Mo₄W₃Ta [Pmmm, No. 47] by r²SCAN -> Ta-site Vzz -2.42 ×10²¹ V/m², EFG asymmetry (Ta) 0.67, magnitude of the Ta quadrupole coupling constant 185 MHz, maximum tantalum nuclear quadrupole resonance (NQR) frequency 37.8 MHz
HfTlNaF₆ [P3̄1c, No. 163] by r²SCAN -> Hf-site Vzz 5.30 ×10²¹ V/m², EFG asymmetry (Hf) 0.00, magnitude of the Hf quadrupole coupling constant 432 MHz, maximum hafnium nuclear quadrupole resonance (NQR) frequency 92.5 MHz, F-site Vzz 2.84 ×10²¹ V/m², EFG asymmetry (F) 0.22
CoNa₅H₈ [Cmmm, No. 65] by r²SCAN -> first-neighbor distance r(Co–H) 1.55 Å, first-neighbor distance r(Na–H) 2.25 Å
Mo₂FeAgO₈ [C2/c, No. 15] by r²SCAN+U -> Ag-site Vzz 4.35 ×10²¹ V/m², EFG asymmetry (Ag) 0.55, Fe-site Vzz -1.41 ×10²¹ V/m², EFG asymmetry (Fe) 0.79, Mo-site Vzz 4.55 ×10²¹ V/m², EFG asymmetry (Mo) 0.31
YEuLiSe₃ [C2/m, No. 12] by r²SCAN -> first-neighbor distance r(Li–Se) 2.59 Å, first-neighbor distance r(Y–Se) 2.83 Å, first-neighbor distance r(Eu–Se) 3.07 Å
CdRb₃Br₅ [I4/mcm, No. 140] by r²SCAN+rVV10 -> electron effective mass 0.47 m₀
Nb₂TiSb [Ama2, No. 40] by r²SCAN -> imaginary part of the interband dielectric function at 0.5 eV 80, imaginary part of the interband dielectric function at 0.75 eV 43, imaginary part of the interband dielectric function at 1 eV 37, imaginary part of the interband dielectric function at 1.25 eV 35, imaginary part of the interband dielectric function at 1.5 eV 34, imaginary part of the interband dielectric function at 2 eV 26
Ru₂NiSr₆O₁₂ [C2/m, No. 12] by r²SCAN+U -> magnetization M 0.00 μ_B/atom
Ag₆YCa₅ [Cmmm, No. 65] by r²SCAN -> CIELAB lightness L* 82, CIE 1976 a* coordinate -6, CIELAB b* 14, CIELAB chroma C* 15
As2P [P1] by r²SCAN shifted to the HSE06 gap -> static index of refraction (electronic only) 3.60, electronic dielectric constant 13.0, n(589 nm) 4.54, optical anisotropy Δn in the long-wavelength limit 0.402, double refraction for 589 nm light 1.069, lowest photon energy with direct absorption coefficient α_dir ≥ 1 μm⁻¹ 1.39 eV
YbFe2Ge2 [I4/mmm] by r²SCAN -> ωp 3.67 eV, Fermi-surface rms average of vF 2.96 ×10⁵ m/s, product of electrical resistivity ρ and carrier mean free path λ 12.1 ×10⁻¹⁶ Ω m², ωp,min 3.66 eV, largest principal value of ωp 3.67 eV, ρλ product along the best axis 11.8 ×10⁻¹⁶ Ω m²
K3PrEr2Se6 [C2/m] by r²SCAN+rVV10 -> first-neighbor distance r(Er–Se) 2.86 Å, first-neighbor distance r(Pr–Se) 2.97 Å, first-neighbor distance r(K–Se) 3.21 Å
PuNiCaS₃ [Cmcm, No. 63] by r²SCAN -> density of states at the Fermi level with spin-orbit coupling 0.69 per eV per atom
KNaWF6 [P-31c] by r²SCAN+U -> K-site Vzz -0.61 ×10²¹ V/m², EFG asymmetry (K) 0.00, magnitude of the K quadrupole coupling constant 0.889 MHz, maximum potassium nuclear quadrupole resonance (NQR) frequency 0.444 MHz, Na-site Vzz 0.39 ×10²¹ V/m², EFG asymmetry (Na) 0.00
Pd₆Ni₂Fe [P3̄, No. 147] by r²SCAN -> first-neighbor distance r(Ni–Pd) 2.55 Å, first-neighbor distance r(Fe–Pd) 2.56 Å
Sc₈Ni₂BaO₁₅ [Cmc2₁, No. 36] by r²SCAN+U shifted to the HSE06 gap -> lowest photon energy with direct absorption coefficient α_dir ≥ 1 μm⁻¹ 5.35 eV, calculated E_onset − Eg 0.03 eV, lowest photon energy with direct absorption coefficient α_dir ≥ 10 μm⁻¹ 5.90 eV, direct absorption coefficient at 589 nm 0.00 per μm, ideal solar conversion efficiency of a 0.5 micron thick PV cell without phonon-assisted absorption 0.0 %
BaCdS2 [Pnma] by r²SCAN+rVV10 shifted to the HSE06 gap -> a-axis refractive index at 589 nm 2.49, refractive index n along [010] at λ = 589 nm 2.46, refractive index nc at 589 nm 2.48
Pb2As3O6Br [P21/m] by r²SCAN -> electron effective mass at 6° from the c axis 0.83 m₀, conduction-band effective mass along b 0.90 m₀, effective mass of electrons at an angle of 6° to the normal of the (100) plane 1.5 m₀
Co₂FeGd₂ [Immm, No. 71] by r²SCAN -> average atomic basin volume of gadolinium from Bader analysis 18.6 Å³, average atomic basin volume of iron from Bader analysis 18.0 Å³, average atomic basin volume of cobalt from Bader analysis 18.5 Å³
Y₆SbP₃Se₂ [C2/m, No. 12] by r²SCAN -> average imaginary part of the interband relative permittivity (800–2500 nm) 2.1
Bi₄ScLa₂Ca [P2/m, No. 10] by r²SCAN+rVV10 -> V/N 33.1 Å³ per atom
Bi₂RuHf₆ [P6̄2m, No. 189] by r²SCAN -> V/N 21.8 Å³ per atom
CaAu3Al7 [R-3c] by r²SCAN -> average imaginary part of the interband relative permittivity (800–2500 nm) 32
FeNiCa₂O₆ [C2/m, No. 12] by r²SCAN+U -> partial DOS of Ca 3d states at EF per eV and Ca atom 0.016, partial DOS of Ni 3d states at EF per eV and Ni atom 0.20, partial DOS of Fe 3d states at EF per eV and Fe atom 0.13, partial DOS of O 2p states at EF per eV and O atom 0.25
Bi₁₂Ir₄Ba [Im3̄, No. 204] by r²SCAN+rVV10 -> ratio of absorption cross-section to particle volume for a small sphere suspended in water at wavelengths of 400 to 700 nm 11 μm²/μm³, ratio of absorption cross-section to particle volume for a small sphere suspended in water at wavelengths of 700 to 1350 nm 2.8 μm²/μm³
AlTi₄CO₂ [P6₃/mmc, No. 194] by r²SCAN -> calculated band gap 0.00 eV
SnSiSe₃ [P2₁/c, No. 14] by r²SCAN+rVV10 -> per-atom electron population of the occupied Sn(5s) states 1.9, occupied Sn 5s band center relative to the valence band maximum -5.36 eV, per-atom electron population of the occupied Sn(5p) states 1.7, per-atom electron population of the occupied Si(3p) states 2.3, per-atom electron population of the occupied Se(4p) states 4.5, occupied Se 4p band center relative to the valence band maximum -2.71 eV
PtBaF₆ [R3̄, No. 148] by r²SCAN -> shear modulus of elasticity 26.5 GPa, Young's modulus of elasticity 66.5 GPa, Poisson's ratio ν 0.25, D_calc 6.52 g cm⁻³, bulk modulus under hydrostatic loading 44.4 GPa, universal anisotropy 0.41
Bi₂TeO₅ [P2₁/c, No. 14] by r²SCAN -> per-atom electron population of the occupied Te(5p) states 1.9, occupied Te 5p band center relative to the valence band maximum -4.59 eV, per-atom electron population of the occupied O(2p) states 5.0, occupied O 2p band center relative to the valence band maximum -2.87 eV
Rb6InP3S14 [C2/c] by r²SCAN+rVV10 -> B0 19 GPa
AgIn6Bi2 [P21/c] by r²SCAN+rVV10 -> first-neighbor distance r(Ag–In) 2.91 Å, first-neighbor distance r(Ag–Bi) 3.09 Å, shortest In–In distance 3.21 Å
Eu2GeSe4 [P21] by r²SCAN+rVV10 -> saturation magnetization 0.86 T